When a surface Mo atom (bonded to 10 Mo, and to N of the adsorbate; 0.1 Å above the adsorbate-free surface's top heavy atom; one of 4 alike) beside reacted Mo(NtBu)2(NMe2)2 (split into C10H24MoN3 (on Mo) and C2H6N (on Mo)) on pristine molybdenum (110) substrate (adsorbed at a surface density of 0.65 × 10¹⁴ per cm²) is calculated with r2SCAN on r2SCAN+rVV10 geometries (remark: other products may be lower), the ground-state Bader charge of Mo is 0.24 e, the q_Bader(Mo) with the core hole (hole charge included) is -0.20 e and the initial-state Mo 3d5/2 CLS range over like atoms (max − min) is 0.22 eV.

We ran rev-vdW-DF2 on Rh in place of one Cu atom 3.5 Å below the Al-terminated θ-CuAl2(001) surface (remark: this method missed its lab check on pure metals) and found that its E_sub (Rh replacing Cu, solid Rh and Cu as references) is -1.72 eV.

We ran ωB97M-V/SMD//B3LYP-D4 on the aqueous cleavage of the Ge-Cl bond of Ge(OH)3-Cl by water (3 further explicit waters, in pure water, associative path) (remark: this method missed its lab check) and found that its ΔG‡(25 °C, largest rise from reactants or any earlier minimum) is 28.2 kJ mol⁻¹ and its lg(k/s⁻¹) per bond from Eyring theory in pure H2O at 25 °C is 7.9.

When gaseous WH2F (name: fluorodihydridotungsten) is calculated with ωB97M-V without VV10//ωB97X-D3(BJ) (remark: not checked against measurements), the mean static electronic polarisability is 6.96 Å3.

When the gas-phase dissociative electron attachment e⁻ + ZrOI2 → ZrOI⁻ + I is calculated with B2GP-PLYP-D3(BJ)//ωB97X-D3(BJ) (remark: not checked against measurements; includes a large, rough spin-orbit shift), the thermodynamic threshold energy at 0 K is 2.23 eV.

When ring-opening reaction of cyclo[C(CC)CHCH(O)CHCH]* to adsorbed CHCHCH(O)CHCCC over Ru(101̄1) is calculated with harmonic transition-state theory on r2SCAN+rVV10//rev-vdW-DF2 (remark: the same calculation in rev-vdW-DF2 missed its lab check on barriers), the decadic logarithm of the forward rate coefficient in s⁻¹ at 200 °C is 2.6, the decadic logarithm of the forward rate coefficient in s⁻¹ at 300 °C is 4.5, the decadic logarithm of the forward rate coefficient in s⁻¹ at 400 °C is 5.9 and the log₁₀ of the backward rate constant k_b (s⁻¹) at 300 °C is 6.4.

We ran transition-state theory on r2SCAN+rVV10 on one Kr atom in amorphous phase of SiO₂ (single-cell bottleneck in a ring containing 7 silicon and 7 oxygen atoms, center-to-nearest-atom distance 2.11 Å in the pristine glass, closest approach 2.77 Å between Kr and O) (remark: not checked against measurements; a learned potential made the glass; may hold only below about 10^5 Pa; uncertain by an order of magnitude or more) and found that its decadic logarithm of the gas permeability coefficient in mol·m⁻¹·s⁻¹·Pa⁻¹ for that cell at infinite dilution and 25 °C is -39.0.

We ran r2SCAN+rVV10 on the reaction Si-H* + SiMe3(NMe2) → Si-SiMe3* + HNMe2 (ligand exchange on a hydrogen-ended surface) on Si(111):H with one H bonded to each outermost Si (surface cell area 1.15 nm²) (remark: not checked against measurements) and found that its forward reaction barrier from the adsorbed state is 1.46 eV, its ΔE‡ measured from the infinitely separated reactants is 1.08 eV, its E_b,rev referenced to the adsorbed products is 1.23 eV and its overall activation energy, largest rise from any state to a later one, with desorption included is 1.46 eV.

When perovskite-phase SrTiO₃ with Ti and O vacancies (1 and 2, respectively, per 8 formula units) (most stable of the configurations tested, unstressed) is calculated with r2SCAN+rVV10 (remark: not checked against measurements), the energy relative to 0.875 perovskite SrTiO3 + 0.125 rock-salt SrO is 370.6 meV per formula unit.

When interstitially incorporated Ru in amorphous Ta₂N (largest-void insertion with ionic relaxation, mean of the per-site values) is calculated with r²SCAN (remark: this method missed its lab check; a learned potential made the glass; other atoms move most in some hops; the glass settled further at some sites; single hops understate the barrier to diffusion), the E_m of the easiest single hop is 1.56 eV and the solution energy at the saddle point of the lowest-barrier hop, relative to bulk Ru is 1.71 eV.

When an isolated Sc⁰–Ag⁰ atom pair (zero of energy at infinitely separated atoms, lowest electronic state obtained) is calculated with scalar-relativistic CCSD(T) (remark: not checked against measurements), the pair potential V(r) at r = 2.2 Å is -0.286 eV and the pair potential V(r) at r = 2.4 Å is -0.933 eV.

We ran scalar-relativistic LDA on an isolated Zr⁰–Lu⁰ atom pair (vs. E_cm, classical scattering on the repulsive part of V(r), lowest state found) (remark: not checked against measurements) and found that its elastic momentum-transfer cross section Q_m at 100 eV is 4.80 Å², its elastic momentum-transfer cross section Q_m at 300 eV is 3.15 Å², its elastic momentum-transfer cross section Q_m at 1000 eV is 1.82 Å² and its elastic momentum-transfer cross section Q_m at 3000 eV is 1.02 Å².

We ran PBE0-D3(BJ) on gaseous Cu(NEtMe) and found that its magnitude of the dipole moment is 2.21 D, its E(HOMO) is -5.17 eV, its calculated HOMO–LUMO gap is 3.01 eV, its zero-point correction is 286.0 kJ mol⁻¹, its standard-state entropy at 298 K is 350 J/(mol K) and its harmonic ν̃ of the most intense IR band is 2937 cm-1.

When perovskite SrTiO₃ with 4 Sr replaced by Ca in a supercell of 8 formula units (single SQS, fully relaxed, space group Pmm2, pseudocubic a ≤ b ≤ c) is calculated with GGA-PBEsol (remark: the same calculation in r2SCAN+rVV10 missed its lab check; the perovskite cell's tilts and polarity may come from its cation order; the cell is polar, so this may be a frozen ferroelectric's response; omits the quantum motion that keeps real SrTiO3 non-polar), the ω_soft (E ∥ a) is 100 cm-1, the polar soft-mode frequency ω_SM along b is 42 cm-1, the wavenumber of the soft transverse optical phonon polarised along c is 53 cm-1, the fractional soft-mode contribution to ε_ion along a is 0.34, the soft-mode fraction of the ionic dielectric constant along b is 0.79 and the ratio of the soft-mode dielectric strength to the ionic permittivity along c is 0.11.

When an O atom (bonded to 3 In and 1 Ga; 3.60 Å from the defect) at an O vacancy (charge 0; the missing O was bonded to 3 In; nearest metals In at 1.7 Å, In at 1.9 Å, In at 2.6 Å, Ga at 3.4 Å and Ga at 3.5 Å) in amorphous In-Ga oxide (In:Ga = 1:1) is calculated with HSE06 on r2SCAN geometries (remark: such values missed their lab check; a learned potential made the glass), the nuclear quadrupole coupling constant C_Q of ¹⁷O is 2.08 MHz.

We ran r2SCAN+rVV10 on a cubic HfO₂ (111) slab model (space group P4̄3m, 5 cation layers, no substrate) (in-plane lattice relaxed, with areas as cut, bare, held to its symmetry) (remark: not checked against measurements; keeps its phase only while its symmetry is held) and found that its lower principal in-plane strain from the bulk's lattice (positive if tensile) is -3.18 %, its higher principal in-plane strain from the bulk's lattice (positive if tensile) is -3.18 % and its energy gained by relaxing the in-plane lattice is 49.3 meV per cation.